Calculated properties

According to DFT-PBEsol, NbMoGe2 in Imm2 has an electrical resistivity at 300 K of 44.6 μΩ cm.
At the DFT-PBEsol level, trigonal BaCaZn2Ag2 in P-3m1, trigonal shows an electrical resistivity at 300 K of 32.5 μΩ cm.
According to DFT (r2SCAN), trigonal NbTiMo4 in P3m1, trigonal has an electrical resistivity at 300 K of 10.0 μΩ cm.
At the DFT-PBEsol level, tetragonal Sc4NiIr3 in I4/mmm, tetragonal shows an electrical resistivity at 300 K of 8.7 μΩ cm.
At the DFT-PBEsol level, trigonal MgYAu2Zn2 in P-3m1, trigonal shows an electrical resistivity at 300 K of 21.6 μΩ cm.
At the DFT-PBEsol level, hexagonal Hf2Se in P6_3/mmc, hexagonal shows an electrical resistivity at 300 K of 55.5 μΩ cm.
According to DFT (r2SCAN), TaPdIn in Cmcm has an electrical resistivity at 300 K of 30.1 μΩ cm.
According to DFT (r2SCAN), tetragonal SrCuNiP2 in I-4m2, tetragonal has an electrical resistivity at 300 K of 22.5 μΩ cm.
According to DFT-PBEsol, orthorhombic Au3Cu in Cmmm, orthorhombic has an electrical resistivity at 300 K of 3.3 μΩ cm. As measured, Au3Cu (disordered fcc (A1), Fm-3m) has a resistivity of 2.3 μΩ cm (298 K, phonon part only, residual resistivity subtracted).
At the DFT-PBEsol level, Au in Fm-3m (-1.5% uniaxial strain along [001]) (remark: doubtful: the k-mesh, or the interpolation on it, may be too coarse) shows an electrical resistivity at 300 K of 2.4 μΩ cm. In the lab, unstrained Au (fcc, Fm-3m) shows a resistivity of 2.4 μΩ cm (293 K).
At the DFT (r2SCAN) level, orthorhombic Ta2NbW3 in Cmmm, orthorhombic shows an electrical resistivity at 300 K of 8.1 μΩ cm.
At the DFT-PBEsol level, B2 ScZn in Pm-3m, cubic shows an electrical resistivity at 300 K of 24.0 μΩ cm.
At the DFT-PBEsol level, tetragonal RhNi2Zn3 in P4/mmm, tetragonal shows an electrical resistivity at 300 K of 6.5 μΩ cm.
According to DFT (r2SCAN), tetragonal BaZnGaSn2 in I-4m2, tetragonal has an electrical resistivity at 300 K of 29.7 μΩ cm.
At the DFT-PBEsol level, cubic MgCdAg2 in Fm-3m, cubic shows an electrical resistivity at 300 K of 4.5 μΩ cm.
At the DFT (r2SCAN) level, hexagonal Cu3Al in P6_3/mmc, hexagonal shows an electrical resistivity at 300 K of 4.3 μΩ cm.